TaMnP [#62] | r²SCAN | total magnetic moment per atom: 0.00 μ_B/atom
Lu2In2Hf3O12 [P-1] | r²SCAN | total magnetic moment per atom: 0.00 μ_B/atom